[revTPSS] HfSi3O8 [No. 65]: directionally averaged hole effective mass (harmonic mean) = 1.633 mₑ